First-principles data

NiAs-type scandium monotelluride
functional: r2SCAN
ρ(300 K): 44.5 μΩ·cm